{"compound": "gas-phase protonolysis of (EtCp)Rh(CO)2 by HCl, giving RhCl(CO)2 and EtCpH", "system": "EtCpH: 1-ethylcyclopentadiene", "method": "ωB97X-D3(BJ)", "activation entropy at 298 K and 1 bar relative to the separated reactants on the singlet surface [J/(mol K)]": -146.4, "zero-point vibrational energy contribution to the enthalpy of activation from separated reactants along the singlet path [kJ/mol]": -1.7}
{"compound": "α-cristobalite SiO2(101) with 4.9 single silanols per nm²", "system": "O atom (in C6H18N3O3Zr; bonded to H and O; donating an H bond to O) of the adsorbed product of the step O-Zr(NMe2)3* + O3 → O-Zr(NMe2)2(NMeCH2-OOOH)* (earlier: Zr(NMe2)4 binds at O-H and loses NMe2 as HNMe2), coverage 0.61 per nm²", "method": "r2SCAN ΔSCF on r2SCAN+rVV10 geometries", "remark": "not checked against measurements; the product may have lower forms; less sure, as electrons probably drifted into a level that the hole pulls down", "O 1s core-electron binding energy shift (ΔCEBE) relative to O bound to O in an isolated O3 molecule [eV]": -2.50, "final-state contribution to the O 1s core-level shift relative to O bonded to O in gas-phase O3 [eV]": -1.48}
{"compound": "the gas-phase reaction MoCl5(AsH3) → MoCl5 + AsH3", "method": "a collision-limit estimate on ωB97M(2)//PBE0-D3(BJ)", "remark": "not checked against measurements", "log10(k∞,max/s⁻¹) at 200 °C": 11.7, "log10(k∞,max/s⁻¹) at 300 °C": 12.7}
{"compound": "m-hafnium dioxide", "system": "substitutional Au on the Hf site, charge state -3, off-site Au (interstitial–vacancy-like), free-carrier scattering neglected, defect concentration 1×10²⁰ cm⁻³, directionally averaged", "method": "PBEsol (partly with r2SCAN force constants) + T-matrix and Boltzmann transport", "remark": "the same calculation in r2SCAN missed its lab check on dopants that give free carriers; the defect's scattering is probably a little low; the host's anharmonic force constants fit less well than usual", "lattice thermal conductivity κL at 300 K including only the force-constant perturbation of the defect [W m⁻¹ K⁻¹]": 8.01}
{"compound": "2H-molybdenum(IV) sulfide", "system": "N–N complex (N(S)–N(S)), 2H, exp. lattice constants, q = 0, D3h defect symmetry", "method": "HSE06", "remark": "the structure may be metastable in r2SCAN", "N–N bond length at the defect [angstrom]": 1.489}
{"compound": "a-In–Ga–Zn–O with cation ratio In:Ga:Zn = 2:1:3", "system": "O atom (bonded to 1 In, 1 Ga and 1 Zn; 3.25 Å from the defect) at interstitial H (charge -1; as a hydroxyl; nearest metals Zn at 2.5 Å, Zn at 2.6 Å, In at 2.8 Å, Ga at 3.0 Å and In at 3.2 Å)", "method": "r2SCAN", "remark": "such values missed their lab check; a learned potential made the glass; it may ionize in a larger cell; metals trap two of the electrons, and in HSE06 such forms are almost never as stable as charge +1; includes a lasting rearrangement of the glass", "¹⁷O C_Q [MHz]": 5.04, "electric field gradient asymmetry parameter": 0.56}
{"compound": "N_3≡Zn configuration, Zn substituting for the dangling-bond Ga, near the interface of Si3N4 on the polar Al0.25Ga0.75N faces", "system": "depth 0.6 Å in Al0.25Ga0.75N from interface 1 between metal-polar (0001) Al0.25Ga0.75N and Si3N4", "method": "HSE06", "remark": "one site in one model; shallow levels aren't counted", "lowest-energy charge state over the entire Al0.25Ga0.75N bandgap [e]": 0.00}
{"compound": "clean SnO2(110) (rutile)", "system": "band of the antisymmetric Sn-O stretch of O bonded to Mo and three Sn (mixed with the Sn-O stretch of O bonded to Mo and Sn; the lower in wavenumber of 2 such; one mode per cell) at the reacting site after the step MoO2Cl2 → MoO2Cl* + Cl*, 1.3 nm² supercell", "method": "PBEsol", "remark": "such values missed their lab check in r2SCAN+rVV10; the product may have lower forms", "harmonic wavenumber [cm^-1]": 514}
{"compound": "orthorhombic Hf0.5Zr0.5O2 between TiN(111) electrodes with 5.6 more O per nm²", "system": "O atom (bonded to 2 Hf at 2.02 to 2.15 Å and 1 Zr at 2.03 Å; 3.1 Å from the defect's centre; 4.2 Å into the orthorhombic Hf0.5Zr0.5O2 from the electrode's outer plane that the polarization points away from) at Si on Zr's site (3.2 Å into the orthorhombic Hf0.5Zr0.5O2 from the electrode's outer plane that the polarization points away from) in a stack", "method": "PBEsol ΔSCF on r2SCAN geometries", "remark": "atoms' shifts narrowly missed their lab check; one small model of the interface; the oxide has a head-to-head domain wall; the oxide's binding energies are probably too high", "O 1s core-electron binding energy (CEBE) from the Fermi level, with one-line calibration to experiment [eV]": 531.17}
{"compound": "amorphous Al2O3 surface at a coverage of 7.2 F atoms per nm²", "system": "C atom (bonded to 3 H and C) of intact adsorbed Pt(MeCp)Me3, coverage 0.90 × 10¹⁴ cm⁻²", "method": "r2SCAN ΔSCF on r2SCAN+rVV10 geometries", "remark": "not checked against measurements; one small patch, and a learned potential made the glass; the surface is metastable, as it has a lower form", "core-level C 1s binding-energy shift (relative to C bonded to 3 H and C in gaseous Pt(MeCp)Me3) [eV]": 0.19, "initial-state part of the C 1s shift (relative to C bonded to 3 H and C in gaseous Pt(MeCp)Me3) [eV]": 1.00, "final-state (screening) part of the C 1s shift (relative to C bonded to 3 H and C in gaseous Pt(MeCp)Me3) [eV]": -0.81}
{"compound": "amorphous In-Zn oxide (In:Zn = 1:2)", "system": "O atom (bonded to 2 In and 2 Zn at 2.01 to 2.17 Å), defect-free, quenched sample 6", "method": "r2SCAN with semicore states", "remark": "such values missed their lab check; a learned potential made the glass", "¹⁷O C_Q [MHz]": -1.20}
{"compound": "amorphous GaZnO_x (Ga/Zn = 1/1)", "system": "Ga atom (bonded to 5 O; to 4 O without the defect; 2.78 Å from the defect) at interstitial H (charge +1; as a hydroxyl; nearest metals Zn at 2.2 Å, Zn at 2.5 Å, Ga at 2.7 Å, Zn at 2.7 Å and Ga at 2.8 Å)", "method": "LAK on r2SCAN geometries", "remark": "such values missed their lab check; a learned potential made the glass; includes a lasting rearrangement of the glass", "C_Q(⁷¹Ga) [MHz]": 11.1}
{"compound": "SiH2I2* dissociation to SiHI2* + H* on the (111) face of Si-terminated NiSi2 carrying 1.7 PF3 per nm²", "system": "1.15 nm² surface supercell", "method": "r2SCAN+rVV10//rev-vdW-DF2", "remark": "the same calculation in rev-vdW-DF2 missed its lab check on clean surfaces' barriers; it binds differently on the clean surface", "transition-state destabilization relative to the clean surface, both energies referenced to the gas (positive = less stable) [eV]": -0.24}
{"compound": "fluorinated bixbyite In2O3(111), with 3.4 F per nm²", "system": "ligand transfer F* + Ga(NMe2)3 → NMe2* + GaF(NMe2)2, which hands NMe2 to a top In atom (originally bonded to 3 O and 3 F), 1.78 nm² cell", "method": "rev-vdW-DF2//r2SCAN+rVV10", "remark": "r2SCAN+rVV10 missed its lab check on barriers; a higher saddle may lie on the way", "ETS relative to the separated reactants [eV]": -0.39}
{"compound": "Al3Ti", "space_group": "I4/mmm", "system": "randomly placed Ti atoms on Al sites, D022 structure, 12.0 per 100 lattice sites, or 16% of the Al sites, begun with parallel moments", "method": "PBEsol", "remark": "from only two cells; relaxed without spin", "DOS at EF [states/(eV atom)]": 0.75}
{"compound": "Mn at the Co site of the Σ3 (112) symmetric tilt grain boundary about [1-10] in fluorite CoSi2", "system": "solute concentration per unit boundary area: 0.96 nm⁻²", "method": "PBEsol", "magnetic moment of the Mn solute [Bohr magnetons]": 1.30}
{"compound": "aqueous reaction Si(OH)3-NH2 + HF2⁻ (Si–N scission, SiN_x cluster model)", "system": "no added explicit waters, c(etchant) = 1 mol dm⁻³, alternative associative mechanism, the lowest path found being another", "method": "ωB97M-V/C-PCM//B3LYP-D4", "remark": "this method missed its lab check; with so few waters the barrier may be far off; ωB97M-V's Si-N barriers are far below those from measured etch rates", "Gibbs free energy barrier at 25 °C (largest rise from the reactants or any preceding minimum) [kJ/mol]": 61.5}
{"compound": "the reaction NiCl2* → NiCl* + Cl* on Al/Ni-terminated NiAl(110) precovered with 12.8 Al per nm²", "system": "0.94 nm² cell", "method": "harmonic transition-state theory on rev-vdW-DF2", "remark": "this method missed its lab check on clean surfaces' barriers; the surface itself rearranges", "log10 of the reverse rate coefficient in s⁻¹ per surface site at 300 °C, for unit coverages of the reacting species": 7.7}
{"compound": "surface reaction Ir(acac)(CO)2* → Ir(CH3C(O)CC(CH3)O)(CO)2* + H* on the Ir(111) surface carrying 7.4 preadsorbed O per square nanometre", "system": "1.61 nm² cell, acac: acetylacetonate", "method": "RPBE//rev-vdW-DF2", "remark": "the barrier may be far too high, as the path may not begin at the reactant's lowest pose; the reactant is unbound in this method, so this means little", "Ea from the adsorbed reactant [eV]": 2.23}
{"compound": "otherwise H-covered C(001)-2×1 (diamond)", "system": "reaction H(g) + F* → HF(g) (abstraction by a radical) at a surface C atom, C-H at a neighbouring site, 1.01 nm² periodic surface cell", "method": "ωB97M-V//r2SCAN+rVV10", "remark": "not checked against measurements", "reactant adsorption energy (negative if bound) [eV]": 0.04, "ΔE_rxn from the separated reactants to the separated products [eV]": -0.58, "reaction energy excluding product desorption (separated reactants to adsorbed products) [eV]": -0.98, "desorption energy of the gas-phase product [eV]": 0.41}
{"compound": "amorphous InGaO_x (In/Ga = 1/5)", "system": "Ga atom (bonded to 4 O; 3.83 Å from the defect) at an O vacancy holding one H (charge +1; as H on metal; the missing O was bonded to 3 Ga; nearest metals Ga at 2.0 Å, Ga at 2.1 Å, Ga at 2.2 Å, In at 3.5 Å and In at 3.7 Å)", "method": "LAK on r2SCAN geometries", "remark": "such values missed their lab check; a learned potential made the glass; the sign means little, as η is near 1", "C_Q(⁷¹Ga) [MHz]": 15.5}
{"compound": "one Sn adatom at the A step of Ru(0001), the step with a square microfacet", "method": "r2SCAN+rVV10", "remark": "this method missed its lab check on barriers; the program warned about an electronic state; the slab's magnetism may be an artefact", "step-descent barrier by exchange, from the upper step edge [eV]": 0.739, "Schwoebel barrier for exchange at the step edge (descent saddle less terrace saddle) [eV]": 0.850}
{"compound": "F_i in a-In-Ga-Zn-O (In:Ga:Zn = 1:1:2)", "system": "at a site where it rests at charge -1 as a fluoride ion, with F bonded to In at 2.14 Å, In at 2.22 Å, In at 2.36 Å, Zn at 2.42 Å, Fermi level at the conduction band minimum, against ½F2", "method": "HSE06", "remark": "a learned potential made the glass; not checked against measurements; one site in one model", "formation energy at charge -1 [eV]": -2.64}
{"compound": "aluminium nitride", "system": "Si–O complex (Si(Al)–O(N)), charge +1, spin 1/2, about Cs symmetry, nucleus: Al with 1 O at 1.82 Å and 3 N at 1.86 to 1.89 Å, 3.35 Å from the atom with the most spin, mean of 2 alike", "method": "DD-PBE0 on HSE06 geometries", "remark": "this charge is never the stable one; the isotropic part lacks core polarization", "isotropic component of the aluminum-27 hyperfine interaction [MHz]": -4.36, "²⁷Al anisotropic hyperfine constant b (A∥ = a + 2b) [MHz]": 0.88}